DFT results

Hartree-Fock run on rhombohedral AlGa3As2Sb2 (#160) finished: average volume per atom = 27 A^3/atom
MS-B86bl run on Sc2C (P63/mmc) finished: average volume per atom = 19 A^3/atom
hybrid DFT (HSE06) run on orthorhombic Si2ZrTiO8 (#44) finished: average volume per atom = 10 A^3/atom
r2SCAN+SOC run on tetragonal Ti3VC4 (#139) finished: average volume per atom = 10 A^3/atom